Simulation summary

1. potassium nitrite (C2, No. 5): HSE06 calculated smallest direct gap 4.574 eV
2. GaCd2LiS4 (I-42m, No. 121): HSE03 elastic Debye temperature 271.2 K
3. ZnVF6 (R-3m): r²SCAN calculated band gap 0.8 eV
4. SnCo4Ag (F-43m, No. 216): PBEsol elastic constant C44 39.02 GPa, largest spin moment on one atom 1.532 μB, Poisson's ratio (Hill average) 0.406, longitudinal speed of sound in a polycrystal 4.641 km/s, transverse speed of sound in a polycrystal 1.847 km/s, elastic Debye temperature 264.2 K
5. ordered La3As1.5P0.5 (Cm, No. 8), uniaxial strain ε = +1% along [100]: AM05 density of states within about 0.2 eV of the Fermi level 0.879 states/eV per atom
6. RuCu8 (I4/mmm), at 6 GPa: r²SCAN lowest optical phonon at the zone centre (negative if imaginary) 149.5 cm⁻¹
7. ordered Sn0.25Si0.25Ge0.5 (Fmm2, No. 42), +1.5% biaxial strain parallel to (010): r²SCAN volume 27 Å³/atom
8. ordered In0.6Ga0.4P (Imm2, No. 44): PET-MAD-S 1.6 (machine-learned potential) shear modulus (Hill average) 37.86 GPa, Young's modulus (Hill average) 96.13 GPa, Poisson's ratio (Hill average) 0.270, Vickers hardness (empirical estimate) 5.716 GPa, longitudinal speed of sound in a polycrystal 5.146 km/s, transverse speed of sound in a polycrystal 2.890 km/s
9. Mg4IrPdLa2 (Amm2, No. 38), using the La2PdIrIn4 cell parameters: r²SCAN mean distance to the nearest neighbour 2.767 Å, mean distance from the Mg site to its 12 nearest neighbours 3.212 Å
10. Be3HgS4 (P-43m): PBEsol hole mass (harmonic mean over directions) 0.542 m_e, shear modulus (Hill average) 39.90 GPa, Young's modulus (Hill average) 103.7 GPa, highest zone-centre vibration of the computed cell 554.8 cm⁻¹, energy of mixing from BeS and HgS in the F-43m structure 99.38 meV/atom, Poisson's ratio (Hill average) 0.299
11. RhInNa2Cl6 (R3, No. 146), using the Na2LiRhCl6 cell parameters: PBEsol lowest optical phonon at the zone centre (negative if imaginary) 69.01 cm⁻¹
12. Zn3PtSn8 (Pm-3m): SevenNet-l3i5 (machine-learned potential) energy of formation -0.1 eV/atom
13. LuLaCa2 (P4mm, No. 99): r²SCAN (remark: doubtful) resistivity from phonons at 300 K (in the basal plane) 116.2 μΩ cm, resistivity from phonons at 300 K (along c) 119.2 μΩ cm, electron-phonon coupling constant λ 0.365, electrons' mean free path at 300 K 3.549 nm
14. HfCa6Se2S6 (Fm-3m, No. 225): PBEsol volume 24 Å³/atom
15. AsOBr (P4/nmm, No. 129), using the SbOBr cell parameters: vdW-DF-cx calculated band gap 0.7 eV
16. CuCaAs (P6_3/mmc, No. 194): vdW-DF3-opt1 energy of formation -0.9 eV/atom